DFT results

r2SCAN meta-GGA gives Gd2Ge2O7 [P41212] a vibrational free energy (50 K) of 67 meV/atom, a vibrational free energy (100 K) of 65 meV/atom, a vibrational free energy (200 K) of 55 meV/atom, a vibrational free energy (298 K) of 37 meV/atom, a vibrational free energy (600 K) of -53 meV/atom and a vibrational free energy (1000 K) of -228 meV/atom.

r²SCAN+rVV10 gives Ba4Fe2S4I5 [I4/m] a vibrational free energy (50 K) of 23 meV/atom, a vibrational free energy (100 K) of 16 meV/atom, a vibrational free energy (200 K) of -12 meV/atom, a vibrational free energy (298 K) of -51 meV/atom, a vibrational free energy (600 K) of -214 meV/atom and a vibrational free energy (1000 K) of -491 meV/atom.

r²SCAN+rVV10 gives ordered Mg0.25Cd0.75Se [P-43m] a vibrational free energy (50 K) of 25 meV/atom, a vibrational free energy (100 K) of 18 meV/atom, a vibrational free energy (200 K) of -7 meV/atom, a vibrational free energy (298 K) of -44 meV/atom, a vibrational free energy (600 K) of -199 meV/atom and a vibrational free energy (1000 K) of -466 meV/atom.

r²SCAN+rVV10 gives KSn(C2O4)F [P21/c] a vibrational free energy (50 K) of 90 meV/atom, a vibrational free energy (100 K) of 87 meV/atom, a vibrational free energy (200 K) of 74 meV/atom, a vibrational free energy (298 K) of 53 meV/atom, a vibrational free energy (600 K) of -42 meV/atom and a vibrational free energy (1000 K) of -219 meV/atom.

r²SCAN+rVV10 gives C6H6N4S2 [P21/c] a vibrational free energy (50 K) of 189 meV/atom, a vibrational free energy (100 K) of 188 meV/atom, a vibrational free energy (200 K) of 181 meV/atom, a vibrational free energy (298 K) of 171 meV/atom, a vibrational free energy (600 K) of 118 meV/atom and a vibrational free energy (1000 K) of 8 meV/atom.

r2SCAN meta-GGA predicts that Zn2AlCr3Se8 [R-3m] has a vibrational free energy (50 K) of 33 meV/atom, a vibrational free energy (100 K) of 30 meV/atom, a vibrational free energy (200 K) of 13 meV/atom, a vibrational free energy (298 K) of -15 meV/atom, a vibrational free energy (600 K) of -142 meV/atom and a vibrational free energy (1000 K) of -371 meV/atom.

r²SCAN+rVV10 predicts that CaLaAsTe [R3m] has a vibrational free energy (50 K) of 23 meV/atom, a vibrational free energy (100 K) of 17 meV/atom, a vibrational free energy (200 K) of -7 meV/atom, a vibrational free energy (298 K) of -42 meV/atom, a vibrational free energy (600 K) of -195 meV/atom and a vibrational free energy (1000 K) of -459 meV/atom.

r2SCAN meta-GGA gives skutterudite ThOs4As12 a vibrational free energy (50 K) of 34 meV/atom, a vibrational free energy (100 K) of 31 meV/atom, a vibrational free energy (200 K) of 15 meV/atom, a vibrational free energy (298 K) of -12 meV/atom, a vibrational free energy (600 K) of -138 meV/atom and a vibrational free energy (1000 K) of -363 meV/atom.

r2SCAN meta-GGA predicts that Zn2TeS [P-4m2] has a vibrational free energy (50 K) of 29 meV/atom, a vibrational free energy (100 K) of 25 meV/atom, a vibrational free energy (200 K) of 4 meV/atom, a vibrational free energy (298 K) of -28 meV/atom, a vibrational free energy (600 K) of -168 meV/atom and a vibrational free energy (1000 K) of -414 meV/atom.

r2SCAN meta-GGA gives ordered In0.5Al0.5O [R-3m] a vibrational free energy (50 K) of 70 meV/atom, a vibrational free energy (100 K) of 69 meV/atom, a vibrational free energy (200 K) of 61 meV/atom, a vibrational free energy (298 K) of 46 meV/atom, a vibrational free energy (600 K) of -35 meV/atom and a vibrational free energy (1000 K) of -198 meV/atom.

r2SCAN meta-GGA predicts that BaZnO2 [P3121] has a vibrational free energy (50 K) of 45 meV/atom, a vibrational free energy (100 K) of 42 meV/atom, a vibrational free energy (200 K) of 26 meV/atom, a vibrational free energy (298 K) of 1 meV/atom, a vibrational free energy (600 K) of -116 meV/atom and a vibrational free energy (1000 K) of -328 meV/atom.

r2SCAN meta-GGA gives V2S3 [P-1] a vibrational free energy (50 K) of 45 meV/atom, a vibrational free energy (100 K) of 43 meV/atom, a vibrational free energy (200 K) of 31 meV/atom, a vibrational free energy (298 K) of 10 meV/atom, a vibrational free energy (600 K) of -96 meV/atom and a vibrational free energy (1000 K) of -295 meV/atom.

r2SCAN meta-GGA gives ThRh2Si2 [I4/mmm] a vibrational free energy (50 K) of 39 meV/atom, a vibrational free energy (100 K) of 36 meV/atom, a vibrational free energy (200 K) of 20 meV/atom, a vibrational free energy (298 K) of -5 meV/atom, a vibrational free energy (600 K) of -125 meV/atom and a vibrational free energy (1000 K) of -342 meV/atom.

r²SCAN+rVV10 predicts that Rb2S3 [Cmc21] has a vibrational free energy (50 K) of 28 meV/atom, a vibrational free energy (100 K) of 21 meV/atom, a vibrational free energy (200 K) of -4 meV/atom, a vibrational free energy (298 K) of -41 meV/atom, a vibrational free energy (600 K) of -195 meV/atom and a vibrational free energy (1000 K) of -458 meV/atom.

r²SCAN+U predicts that Co5RhO8 [R-3m] has a vibrational free energy (50 K) of 79 meV/atom, a vibrational free energy (100 K) of 78 meV/atom, a vibrational free energy (200 K) of 72 meV/atom, a vibrational free energy (298 K) of 61 meV/atom, a vibrational free energy (600 K) of -8 meV/atom and a vibrational free energy (1000 K) of -154 meV/atom.

r²SCAN+rVV10 predicts that Ba5P5I3 [C2/m] has a vibrational free energy (50 K) of 23 meV/atom, a vibrational free energy (100 K) of 16 meV/atom, a vibrational free energy (200 K) of -12 meV/atom, a vibrational free energy (298 K) of -52 meV/atom, a vibrational free energy (600 K) of -216 meV/atom and a vibrational free energy (1000 K) of -493 meV/atom.

r2SCAN meta-GGA gives La3Ru [Pnma] a vibrational free energy (50 K) of 12 meV/atom, a vibrational free energy (100 K) of 2 meV/atom, a vibrational free energy (200 K) of -35 meV/atom, a vibrational free energy (298 K) of -83 meV/atom, a vibrational free energy (600 K) of -277 meV/atom and a vibrational free energy (1000 K) of -594 meV/atom.

r²SCAN+rVV10 predicts that TaS4 [C2/c] has a vibrational free energy (50 K) of 46 meV/atom, a vibrational free energy (100 K) of 43 meV/atom, a vibrational free energy (200 K) of 29 meV/atom, a vibrational free energy (298 K) of 6 meV/atom, a vibrational free energy (600 K) of -106 meV/atom and a vibrational free energy (1000 K) of -312 meV/atom.

r2SCAN meta-GGA gives ThRu2 [Fd-3m] a vibrational free energy (50 K) of 19 meV/atom, a vibrational free energy (100 K) of 12 meV/atom, a vibrational free energy (200 K) of -17 meV/atom, a vibrational free energy (298 K) of -57 meV/atom, a vibrational free energy (600 K) of -225 meV/atom and a vibrational free energy (1000 K) of -508 meV/atom.

r2SCAN meta-GGA predicts that Sr2C3 [Fdd2] has a vibrational free energy (50 K) of 76 meV/atom, a vibrational free energy (100 K) of 73 meV/atom, a vibrational free energy (200 K) of 60 meV/atom, a vibrational free energy (298 K) of 38 meV/atom, a vibrational free energy (600 K) of -62 meV/atom and a vibrational free energy (1000 K) of -249 meV/atom.

r2SCAN meta-GGA predicts that Hf2ZrNi4Bi4 [I-42m] has a vibrational free energy (50 K) of 27 meV/atom, a vibrational free energy (100 K) of 22 meV/atom, a vibrational free energy (200 K) of 0.0 meV/atom, a vibrational free energy (298 K) of -32 meV/atom, a vibrational free energy (600 K) of -177 meV/atom and a vibrational free energy (1000 K) of -427 meV/atom.

r2SCAN meta-GGA gives Pd9Si2 [Pnma] a vibrational free energy (50 K) of 30 meV/atom, a vibrational free energy (100 K) of 25 meV/atom, a vibrational free energy (200 K) of 5 meV/atom, a vibrational free energy (298 K) of -26 meV/atom, a vibrational free energy (600 K) of -165 meV/atom and a vibrational free energy (1000 K) of -408 meV/atom.

r2SCAN meta-GGA predicts that sanguite (KCuCl3) has a vibrational free energy (50 K) of 26 meV/atom, a vibrational free energy (100 K) of 21 meV/atom, a vibrational free energy (200 K) of -2 meV/atom, a vibrational free energy (298 K) of -37 meV/atom, a vibrational free energy (600 K) of -186 meV/atom and a vibrational free energy (1000 K) of -443 meV/atom.

r²SCAN+rVV10 gives alpha-ZnC2O4·2H2O a vibrational free energy (50 K) of 169 meV/atom, a vibrational free energy (100 K) of 168 meV/atom, a vibrational free energy (200 K) of 161 meV/atom, a vibrational free energy (298 K) of 149 meV/atom, a vibrational free energy (600 K) of 88 meV/atom and a vibrational free energy (1000 K) of -36 meV/atom.